Computed values

## LaIr3B2 (No. 191)
DFT (r2SCAN) results
bare plasma frequency ωpl: 3.94 eV
Fermi-surface rms average of vF: 5.21 ×10⁵ m/s
figure of merit ρ0λ: 17.5 ×10⁻¹⁶ Ω m²
min. plasma freq.: 3.46 eV
maximum plasma frequency: 4.75 eV
ρ0λ along the best axis: 11.6 ×10⁻¹⁶ Ω m²